DFT results

We ran HSE on Ti in an interstitial position (Ti_i) in beta-Si3N4 [No. 176] (charge +1, spin 3/2, about S6 symmetry, nucleus: Si with 4 N at 1.71 to 1.76 Å, 2.82 Å from the atom with the most spin, mean of 6 alike) and found that its spin-up minus spin-down electron count in the atom's Voronoi cell is 0.028 electrons, its PAW-sphere p spin population of the atom is 0.004 electrons and its integrated d spin density inside the atomic PAW sphere is 0.006 electrons.
We ran ωB97M-V/C-PCM//B3LYP-D4 on the aqueous reaction SiF3(Si(SiH3)3) + H2O2 → SiF3(OSi(SiH3)3) + H2O (undissociated species, c = 1 mol/L, pure H2O as implicit solvent only) (remark: checked against only a few measurements) and found that its Gibbs free energy change for the reaction at 25 °C is -499.6 kJ/mol.
When oxygen interstitial defect in amorphous In-Ga-Zn oxide of metal composition In:Ga:Zn = 1:3:2 (peroxide site, bond lengths at q = 0: O(1)–Ga 1.87 Å, O(1)–Zn 2.06 and 2.44 Å, O(2)–Zn 1.94 and 1.99 Å) is calculated with r²SCAN (remark: a learned potential made the glass; not checked against measurements, and a related check on crystals missed; the RPA puts such levels lower in energy; one site in one model), the trap depth Ec − Et (0/2-) is 0.91 eV.
When the elementary step MoCl5* → MoCl4* + Cl* on C2H5-covered Mo(110) with 3.6 preadsorbed C2H5 per nm² (slab area 1.12 × 10⁻¹⁴ cm² per cell) is calculated with RPBE//rev-vdW-DF2 (remark: the layer rearranges into a higher form than its reference, and a lower one may exist; it may split as it lands; only an estimate, as no saddle converged; further bonds break past the saddle), the barrier height from the adsorbed reactant to the transition state is 0.30 eV.
When Mg and Zr co-doped wurtzite AlN (25% and 25% of cation sites, respectively) (fully relaxed, single Al24Mg12Zr12N48 SQS, single domain) is calculated with DFT-LDA (remark: not checked against measurements), the piezoelectric constant e33 is 3.61 C m⁻², the piezoelectric constant e31 is -0.83 C m⁻², the piezoelectric constant e15 is -0.27 C m⁻² and the effective thin-film piezoelectric coefficient e31,f is -4.09 C m⁻².
When a Ga atom (bonded to 5 O at 1.89 to 2.00 Å) in amorphous gallium-zinc oxide (5:1 Ga:Zn) (defect-free, melt-quenched sample 1) is calculated with HSE06 on r²SCAN geometries (remark: such values missed their lab check; a learned potential made the glass), the NQCC C_Q for Ga-71 is 25.4 MHz.
When a WSi2(001) slab [No. 139] (outer planes as cut: Si/W/Si/Si at depths of 0.0/1.3/2.6/3.9 Å, axes: 3.2 × 3.2 × 7.9 Å) is calculated with rev-vdW-DF2 (remark: not checked against measurements), the vacuum work function is 4.69 eV. Experimentally, WSi2 (I4/mmm) has a work function of 4.7 eV (300 K).
When interstitial oxygen in amorphous indium zinc oxide (In:Zn = 1:3) (at a site where it rests at charge 0 as a peroxide ion, with O bonded to Zn at 1.94 Å, Zn at 2.09 Å, In at 2.42 Å, and O bonded to Zn at 2.01 Å, In at 2.16 Å, Zn at 2.50 Å, Fermi level at the conduction band minimum, against ½O2) is calculated with DD-PBE0 (remark: a learned potential made the glass; not checked against measurements, and a related check on crystals missed; a single hole may be bound too weakly; one site in one model), the defect formation energy E^f[X^q] for q = -1 is 0.47 eV.
We ran r²SCAN on a Ga atom (bonded to 4 O; 3.84 Å from the defect) at an O vacancy (charge +2; the missing O was bonded to 2 In and 2 Zn; nearest metals Zn at 1.7 Å, In at 2.6 Å, Ga at 3.0 Å, Zn at 3.1 Å and Zn at 3.2 Å) in amorphous In-Ga-Zn oxide (In:Ga:Zn = 1:1:2) (remark: not checked against measurements; a learned potential made the glass; includes a lasting rearrangement of the glass; without the cell's charged background, about 0.2 eV higher per unit of positive charge; with the core hole its sign may differ) and found that its initial-state chemical shift of the Ga 1s binding energy from its mean in the defect-free film is 0.44 eV and its initial-state Ga 1s core-level shift (CLS) from the same atom's binding energy in the pristine structure is 0.61 eV.
When AlTa2C [No. 194] is calculated with RPBE on r²SCAN geometries, the E_form (against diamond) is -0.56 eV/atom.
When a neutral Al atom interacting with a neutral Pt atom in vacuum (most stable electronic state found, E = 0 for the dissociated atoms) is calculated with scalar-relativistic CCSD(T) (remark: not checked against measurements), the energy relative to the separated atoms at R = 0.6 Å is 815.5 eV, the energy relative to the separated atoms at R = 0.7 Å is 481.9 eV and the energy relative to the separated atoms at R = 0.8 Å is 296.8 eV.
We ran ωB97M-V//ωB97X-D3(BJ) on gaseous Si(NMe2)2(OMe) (name: bis(dimethylamido)(methoxo)silicon) and found that its residual weight of the vertically ionized orbital after projecting out the occupied free-atom shells is 5 % and its hole-orbital RMS radius (vertical ionisation) is 1.8 Å.